Computed values

crystal  symmetry  theory  elastic stiffness constant C11 [GPa]  elastic stiffness constant C12 [GPa]  elastic stiffness constant C13 [GPa]  elastic stiffness constant C22 [GPa]  elastic stiffness constant C23 [GPa]  elastic stiffness constant C33 [GPa]
Na4SnO3  No. 9  DFT-r2SCAN  77.8  25.2  24.7  51.5  26.0  83.2
CuBS2  No. 4  DFT-r2SCAN  100  55.4  43.7  86.9  32.0  161